DFT results

formula; system; theory; remark; result
bare monoclinic HfO2(-111); one impact of a neutral 25 eV C atom, incident along the normal, on a line that passes 0.80 Å from O 1.2 Å below the top and 1.59 Å from Hf 1.2 Å below the top, slab at 0 K, depths below the host's highest atom, negative above it; r²SCAN molecular dynamics; one trajectory, not a mean; "distance from the projectile to its nearest atom (at 0.4 fs) 3.52 Å; distance from the projectile to its nearest atom (at 3.6 fs) 3.07 Å; distance from the projectile to its nearest atom (at 6.7 fs) 2.69 Å; distance from the projectile to its nearest atom (at 9.8 fs) 2.10 Å; distance from the projectile to its nearest atom (at 12.9 fs) 1.53 Å; distance from the projectile to its nearest atom (at 16 fs) 1.06 Å"
reconstructed F-terminated a-SiO2 surface; one impact of a neutral 50 eV Ar atom, incident at 30° from the normal, on a line that passes 1.22 Å from F at the top and 0.88 Å from O 3.1 Å below the top, slab at 0 K, depths below the host's highest atom, negative above it; r²SCAN molecular dynamics; "one trajectory, not a mean; a learned potential made the glass"; "distance from the projectile to its nearest atom (at 0.8 fs) 3.23 Å; distance from the projectile to its nearest atom (at 5 fs) 2.64 Å; distance from the projectile to its nearest atom (at 9.2 fs) 2.09 Å; distance from the projectile to its nearest atom (at 13.5 fs) 1.68 Å; distance from the projectile to its nearest atom (at 18.2 fs) 1.64 Å; distance from the projectile to its nearest atom (at 23 fs) 1.97 Å"
Ge(100)-(2×1), with one Cl on each dimer atom; one impact of a neutral 25 eV Ar atom, incident along the normal, on a line that passes 0.90 Å from Cl 2.0 Å above the top and 0.65 Å from Ge at the top, slab at 0 K, depths below the host's highest atom, negative above it; r²SCAN molecular dynamics; one trajectory, not a mean; "distance from the projectile to its nearest atom (at 1.2 fs) 3.68 Å; distance from the projectile to its nearest atom (at 7.1 fs) 3.06 Å; distance from the projectile to its nearest atom (at 13 fs) 2.45 Å; distance from the projectile to its nearest atom (at 19.3 fs) 1.92 Å; distance from the projectile to its nearest atom (at 25.1 fs) 1.71 Å; distance from the projectile to its nearest atom (at 26.9 fs) 1.74 Å"
uncovered amorphous Al2O3 surface; one impact of a neutral 50 eV Ar atom, incident along the normal, on a line that passes 0.79 Å from O 0.6 Å below the top and 0.88 Å from Al 1.2 Å below the top, slab at 0 K, depths below the host's highest atom, negative above it; r²SCAN molecular dynamics; "one trajectory, not a mean; a learned potential made the glass"; "distance from the projectile to its nearest atom (at 31.6 fs) 2.23 Å; distance from the projectile to its nearest atom (at 52.6 fs) 2.27 Å; distance from the projectile to its nearest atom (at 79.8 fs) 2.51 Å; distance from the projectile to its nearest atom (at 101.3 fs) 2.83 Å; distance from the projectile to its nearest atom (at 139.3 fs) 3.51 Å; distance from the projectile to its nearest atom (at 157.9 fs) 3.54 Å"
rearranged configuration of F- and NH-bearing amorphous Si3N4; one impact of a neutral 50 eV Ar atom, incident along the normal, on a line that passes 0.33 Å from H 1.0 Å below the top and 0.78 Å from N 1.8 Å below the top, slab at 0 K, depths below the host's highest atom, negative above it; r²SCAN molecular dynamics; "one trajectory, not a mean; a learned potential made the glass"; "distance from the projectile to its nearest atom (at 24 fs) 1.76 Å; distance from the projectile to its nearest atom (at 30.1 fs) 2.14 Å; distance from the projectile to its nearest atom (at 44.2 fs) 1.83 Å; distance from the projectile to its nearest atom (at 77.4 fs) 2.46 Å; distance from the projectile to its nearest atom (at 198.6 fs) 2.49 Å; distance from the projectile to its nearest atom (at 279.6 fs) 2.70 Å"